Computed values

one N dopant at a first-layer Pt lattice site of the Pt(111) slab, N relaxes off the site | r2SCAN+rVV10 on rescaled rev-vdW-DF2 geometries (remark: the same calculation in rev-vdW-DF2 missed its lab check on pure metals; metastable, as a structure with a displaced host atom lies lower) | substitution energy of N for Pt (N referenced to gas-phase NH₃ minus 3/2 H₂, Pt to solid Pt) 2.53 eV | segregation energy relative to the equivalent site 4.6 Å below the surface (negative if this site is favored) -0.81 eV
gas-phase reaction Al(CH3CH(CH2)CH3)3 → Al(CH3CH(CH2)CH3) + CH3CH(CH3)CH2CH2CH(CH3)CH3 | optB88-vdW//PBE0-D3(BJ) (remark: not checked against measurements) | reaction enthalpy at 298 K 132.9 kJ/mol
slab of Si₀.₅Ge₀.₅(100) with OH and H bonded to the Si and Ge atoms of each dimer, respectively, on alternating sides of the row, etch step (*Ge)(*GeH)(*Si)Si(OH) + HF(g) + HF(g) → (*Ge)(*GeH)SiF(OH) + *SiH + HF(g) (HF breaking the Si-Si back bond, with a second HF as the proton's relay), at the Si that starts bonded to O at 1.66, Si at 2.36, Ge at 2.40 and Ge at 2.47 Å, whose 2.36 Å bond breaks, 1.22 nm² cell | HSE06-D3(BJ)//r2SCAN+rVV10 (remark: r2SCAN+rVV10 missed its lab check on barriers; one random arrangement of the alloy) | E_act (adsorbed reactants → TS) 1.71 eV | ΔE‡ measured from the separated reactants 0.38 eV | reverse barrier from the adsorbed products 1.53 eV
BH₃ on Mo(110) with 10.7 preadsorbed F atoms per nm², 1.12 nm² cell | optB88-vdW//rev-vdW-DF2 (remark: the same calculation in rev-vdW-DF2 missed its lab check on clean surfaces; the layer rearranges into a higher form than its reference, and a lower one may exist; the layer has a lower arrangement that the search missed) | Ead (negative = bound) -2.34 eV | shift in adsorption energy vs. the clean surface (positive if weaker) 0.47 eV
SiH₃SiH₂SiH₂* → SiH₂SiH₂* + SiH₃* reaction on silicon-terminated IrSi(011) (axes b < a < c) | rev-vdW-DF2 (remark: not checked against measurements; an adsorbate has partly split; a pose with a barely broken bond is lower) | reaction energy relative to isolated adsorbed species, without coadsorbate interactions -1.05 eV
gaseous Ni(NH2)2, name: diamidonickel | r2SCAN-D4//ωB97X-D3(BJ) (remark: not checked against measurements; a ground state's spin is unsure) | IE_ad 8.07 eV
gas-phase dissociation BHMe2 → BHMe + CH3 | CCSD(T)//ωB97X-D3(BJ) (remark: not checked against measurements) | bond dissociation energy at 0 K 4.42 eV
N on O's site in amorphous In-Ga-Zn oxide (In:Ga:Zn = 5:1:3), at an O site originally bonded to Zn at 2.10 Å, In at 2.10 Å, In at 2.12 Å, In at 2.33 Å | r2SCAN (remark: a learned potential made the glass; not checked against measurements, and a related check on crystals missed; the RPA puts such levels lower in energy; one site in one model) | (+/-) CTL below the CBM 0.79 eV
a 2-atom Sn cluster on TiN(111), with a full layer of NH in the places of the next N, lowest form found, unreacted with the surface | r2SCAN+rVV10 (remark: this method missed its lab check; an idealized termination) | Eb/n relative to isolated adatoms (positive = attractive) -0.27 eV | adatom detachment energy (one atom, final state an isolated adatom) -0.55 eV | average binding energy per atom of the supported cluster, free-atom reference (positive = bound) 2.19 eV
gas-phase reaction Rh(thd)(cod) → Rh(cod) + thd, cod: 1,5-cyclooctadiene, thd: 2,2,6,6-tetramethyl-3,5-heptanedionato | PBE0-D3(BJ) | reactant Rh-O distance to the leaving group 2.032 Å | Wiberg-Mayer bond order to the leaving group (total) 0.69 | Σq_Bader over the atoms of the leaving ligand, reactant state -0.63 e | non-ZPE-corrected dissociation energy to fragments in their unrelaxed geometries 492 kJ/mol
aqueous conversion of C7H5NO4 (singlet, protonated at carboxyl O ×2) to C7H5NO4 (singlet, protonated at carboxyl O and ring N), ligand, in any protonation state: dipicolinate | ωB97M-V/SMD//B3LYP-D4 with no outer waters (remark: not checked against measurements) | standard Gibbs energy change (ΔG°, 25 °C) 14.4 kJ/mol
polar orthorhombic (Pca21) ZrO₂ with Sc on 18.8% of the cation sites and compensating vacancies on 4.69% of the O sites, stress-free, one quasi-random Zr26Sc6O61 cell | HSE06 (remark: not checked against measurements; the polar phase is strongly distorted; a more distorted form of the stress-free polar phase is lower) | calculated energy gap (counting any defect levels) 5.0 eV
bond cleavage in Mo(NH₃)I* yielding Mo(NH₂)I* and H* on the Mo/N-terminated (001) facet of β-phase Mo₂N | harmonic transition-state theory on rev-vdW-DF2 (remark: this method missed its lab check on barriers; the program warned about an electronic state) | log10 of the reverse reaction rate per site in s⁻¹ at unit coverages and 300 °C -1.9
α-cristobalite SiO2(101) with 2.4 OSiMe3 and 2.4 OH per nm², reaction O-H* + HfCl4 → O-HfCl3* + HCl (first ligand exchange), 1.63 nm² cell | HSE06-D3(BJ)//r2SCAN+rVV10 (remark: r2SCAN+rVV10 missed its lab check on barriers) | barrier height referenced to the adsorbed state 0.71 eV | apparent barrier referenced to separated reactants -0.37 eV | reverse barrier from the adsorbed products 0.30 eV | overall activation energy, largest rise from any state to a later one, with desorption included 0.79 eV
bare rutile TiO2(110), etch step ClF3(g) → ClF2 (on 1 O) + F (on 1 Ti) (ClF3 breaking its Cl-F bond), 1.15 nm² cell | ωB97M-V//r2SCAN+rVV10 (remark: not checked against measurements; sensitive to the slab's thickness) | initial-state adsorption energy E_ads (negative values indicate binding) -0.74 eV | ΔE_rxn (separated reactants → product) -1.83 eV
Al(OH) → Al + OH (gas phase) | B2GP-PLYP-D3(BJ)//ωB97X-D3(BJ) (remark: not checked against measurements) | bond dissociation energy at 0 K 5.58 eV
gaseous GeF, name: fluorogermylidyne radical | ωB97X-D3(BJ) | r(Ge-F) 1.759 Å
hexagonal Be₅Hf in P6/mmm, r2SCAN structure | HSE06 + Boltzmann transport with a constant mean free path (remark: not checked against measurements) | transverse orbital magnetoresistance ratio averaged over three axes for field times mean free path of 100 T nm 1.6 % | transverse orbital magnetoresistance ratio averaged over three axes for field times mean free path of 1000 T nm 66 % | orbital Δρ/ρ (B ∥ I, three-axis average, Bℓ = 100 T nm) 0.44 % | orbital Δρ/ρ (B ∥ I, three-axis average, Bℓ = 1000 T nm) 6.5 %
W (110), bare, reaction Hf(NEtMe)4 → Hf(NEtMe)3* + NEtMe* (Hf(NEtMe)4 = tetrakis(ethylmethylamido)hafnium) at a full inhibitor layer of acetylacetone (enol) (bound by Hacac → C5H7O2* + ½ H2; 2.7 per nm²), 1.48 nm² cell | optB88-vdW//r2SCAN+rVV10 (remark: not checked against measurements; from a constrained structure, not a true saddle) | transition-state energy referenced to the reactants at infinite separation 5.28 eV | surface reaction barrier starting from the adsorbed state 6.37 eV | transition-state destabilization by the inhibitor (positive if raised), inhibited minus uninhibited surface at their respective best sites 7.96 eV
Ti2Rh in I4/mmm, r2SCAN structure | HSE06 | product of bulk resistivity and electron mean free path for current along a, with constant mean free path 13.1 ×10⁻¹⁶ Ω m² | resistivity–mean free path product for transport along c, constant-λ approximation 25.0 ×10⁻¹⁶ Ω m² | ρλ product (constant mean free path, from the direction-averaged conductivity) 15.6 ×10⁻¹⁶ Ω m²
gas-phase reaction PMe2(NHtBu) → PMe2 + NHtBu | a collision-limit estimate on CCSD(T)//PBE0-D3(BJ) (remark: not checked against measurements) | log10 of the upper limit to the high-pressure-limit rate constant (s⁻¹) at 200 °C -14.9 | log10 of the upper limit to the high-pressure-limit rate constant (s⁻¹) at 300 °C -8.8 | log10 of the upper limit to the high-pressure-limit rate constant (s⁻¹) at 400 °C -4.5
an interstitial N2 molecule in amorphous In-Ga-Zn oxide (In:Ga:Zn = 3:1:1), at a site beside a void where it rests at charge 0 as an N2 molecule, with N bonded to no metal, and N bonded to no metal, Fermi level at the conduction band minimum, against N2 gas | DD-PBE0 (remark: a learned potential made the glass; not checked against measurements; without dispersion; one site in one model) | E^f (q = 0) 1.57 eV
amorphous-phase InGaZnO₄, O atom (of a hydroxyl; neighbours Zn at 1.94 Å (which has 4 O), In at 2.15 Å (5 O), In at 2.30 Å (5 O); H at 1.016 Å; 1.02 Å from the defect) at interstitial H (charge +1; as a hydroxyl; nearest metals In at 2.5 Å, Ga at 2.5 Å, Zn at 2.5 Å, In at 2.5 Å and In at 3.0 Å), 1 eV broadening, energy scale calibrated to ZnO's measured peak | LAK with a full core hole on r2SCAN geometries (remark: such values missed their lab check; a learned potential made the glass) | E_onset (O K-edge, σ = 0.25 Mb) 533.45 eV | E_centroid (O K-edge XAS, 528–548 eV) 539.66 eV | 1st peak energy in O K-XANES (of 2 peaks) 536.5 eV | O K-edge photoabsorption peak location (no. 2 of 2) 540.0 eV
wurtzite ZnO in P63mc, Ag on Zn's site | r2SCAN (remark: this charge state isn't settled) | nearest-neighbor Ag-O distance (charge state +1) 2.16 Å | Ag displacement from the ideal lattice site, charge state +1 0.03 Å
InAs (space group F-43m) doped with 2.8×10²⁰ cm⁻³ S occupying 1.56% of the As sublattice, periodic array of neutral dopants, at the undoped r2SCAN+rVV10 lattice, no spin-orbit coupling | r2SCAN (remark: not checked against measurements) | ratio of free-electron concentration to dopant concentration 1
amorphous HfO₂ with 6.7 OH/nm², reaction O-H* + MoCl5 → O-MoCl4* + HCl at a full inhibitor layer of ethanol (bound by EtOH + OH* → C2H5O* + H2O; 5.9 per nm²), 1.19 nm² cell | r2SCAN+rVV10 (remark: not checked against measurements; one patch of a glass that a learned potential made) | reaction energy to the fully separated products, referenced to the separated reactants -0.45 eV
hexagonal Ag₂Ba in P6/mmm, r2SCAN structure | r2SCAN + Boltzmann transport with a constant relaxation time (remark: this method missed its lab check on Hall coefficients for a constant mean free path) | weak-field ordinary Hall coefficient at 295 K with the magnetic field along the a axis -4.39 ×10⁻¹⁰ m³/C | low-field ordinary RH (295 K, H ∥ c) -4.89 ×10⁻¹⁰ m³/C | ordinary Hall coefficient R0 in the weak-field limit at 295 K, averaged over directions (negative for electron-like carriers) -4.55 ×10⁻¹⁰ m³/C
amorphous indium-gallium oxide (3:1 In:Ga), In atom (neighbours O at 2.03, 2.08, 2.11, 2.12 and 2.31 Å; nearest metal In at 3.19 Å; 2.42 Å from the defect) at an O vacancy (charge +2; the missing O was bonded to 4 In; nearest metals In at 2.4 Å, In at 2.5 Å, In at 2.6 Å, In at 3.1 Å and In at 3.2 Å) | LAK ΔSCF on r2SCAN geometries (remark: not checked against measurements; a learned potential made the glass; includes a lasting rearrangement of the glass; without the cell's charged background, about 0.2 eV higher per unit of positive charge) | In 3d XPS binding energy shift vs. the mean over In atoms in the defect-free film -0.06 eV
gaseous SnCl2(NH2)2 | PBE0-D3(BJ) | dipole moment 1.75 D | energy of the highest occupied molecular orbital -8.18 eV | calculated ε_LUMO − ε_HOMO 6.44 eV | zero point energy 140.3 kJ/mol | standard molar entropy S°_m(298 K) 394 J/(mol K) | strongest IR band position (harmonic) 559 cm^-1
scission of surface-bound Sc(CH₃)I₂ into surface-bound ScI₂ and CH₃ on the Al/Sc termination of Al₃Sc(111) | RPBE//rev-vdW-DF2 (remark: this method puts whole depositions too far uphill) | reaction energy relative to isolated adsorbed species, without coadsorbate interactions 0.15 eV
Ti interstitial inside the layer of free-standing monolayer 2H-WSe₂ | dielectric-dependent range-separated hybrid r2SCAN | favored charge state with the Fermi energy at the gap centre 0.00 e | maximum stable defect charge q_max 1 e | lower end of the range of stable charges -1 e
AlF₃(ads) → AlF₂(ads) + F(ads) on the Rh(211) surface | rev-vdW-DF2 (remark: this method missed its lab check) | Ea from the adsorbed reactant 0.73 eV | transition-state level on the energy profile, with the gas-phase reactant as zero -0.98 eV